bilayer α-In2Se3 with AbBcA BaCcB stacking (tetrahedral sides facing away from each other), at -1% biaxial strain, sites lettered from the bottom, anions in capitals; optB86b-vdW (remark: not checked against measurements; a layer's own planes slip at some shifts, so it may keep its form only by symmetry; sensitive to the choice of valence shells); d_int (distance between the layers' facing atomic planes): 2.949 angstrom